Mn4NiZn5 in Cmmm by PET-OMat-S (machine-learned potential) -> cell volume per atom 13 Å³/atom
Ba2TiNbO6 in P4/mmm, pressurized to 5 GPa by AM05 -> cell volume per atom 13 Å³/atom
Hg2SSe in R3m by PET-OMAD-S (machine-learned potential) -> cell volume per atom 27 Å³/atom
Ga4NPAs2 in Ama2 by PET-OMAD-S+D3(BJ) (machine-learned potential) -> cell volume per atom 18 Å³/atom
Li2ScBiS4 in C2/m by GGA-PBEsol -> cell volume per atom 19 Å³/atom
KBiSn2O6 in Fm-3m by GGA-PBE -> cell volume per atom 14 Å³/atom
Sr2HfZrN4 in C2/m by PET-OMat-S (machine-learned potential) -> cell volume per atom 15 Å³/atom
Sn2CSiO8 in C2, +2% biaxial strain in the (100) plane by GGA-PBE -> cell volume per atom 15 Å³/atom